CdZn5O6 (space group P3m1, No. 156), -1.5% equibiaxial strain in (0001), other strain components zero by DFT (PBE) (remark: doubtful) => strain energy 5.210 meV atom⁻¹
Al2PSb (space group P-4m2, No. 115), under +2.4% shear between [110] and [001] by DFT (PBEsol) (remark: without LO-TO splitting) => highest Γ-point phonon frequency 384 cm^-1